Simulation summary

glassy SiO2, one CH4 molecule | rev-vdW-DF2 on r2SCAN+rVV10 geometries (remark: not checked against measurements; a learned potential made the glass) | median Ea for permeation (highest transition state on the easiest route through the glass vs. the free gas, n = 5 cells) 1.53 eV | activation energy for diffusion, from the most stable site to the top of the easiest path through the glass (median of 5 cells) 1.73 eV